Crystal; Symmetry; Case; Method; Remark; Result
strontium zinc fluoride SrZnF5; C2/c, No. 15; -; r2SCAN+D4+SOC; doubtful: the average over energy may be far from the value at the Fermi level itself, and can even change the other way; DOS within ~0.4 eV of E_F 0.571 states/eV per atom
silver zinc aluminum telluride AgZnAlTe3; P1, No. 1; -; HSE06; -; theoretical electronic band gap 1.5 eV
MgCd2STe2; Cm; V substituting for Cd (site 3 of 4), 1 in 12; GGA-PBEsol; doubtful: the moment doesn't fit the electron count, so bands are partly filled on this k-mesh; "total spin moment per cell 2.75 Bohr magnetons; largest single-site spin moment (m_max) 2.363 Bohr magnetons"
strontium magnesium gold germanide SrMgAu2Ge2; C2/m, No. 12; copper dopant on a gold site, substituted fraction x = 1/8; r²SCAN; doubtful; substitution energy E_sub 0.6 eV